Simulation summary

According to DFT (PBEsol), BaGeO3 (R-3, #148) has a lowest q = 0 optical phonon frequency ν_opt (minus sign if imaginary) of 96.49 cm-1, an average ε_∞ of 4.221, a static refractive index n(0) averaged over directions of 2.054 and a signed birefringence (n_ε − n_ω) of -0.063. When BaGeO3 (hexagonal) is measured, the refractive index is 1.678 (at 589 nm, least principal value).